- Al2AsP [P-4m2], (112) surface: r²SCAN surface energy 0.94 J/m²
- GdBrCl [P63mc], (0001) surface: r2SCAN+rVV10 surface energy 0.11 J/m²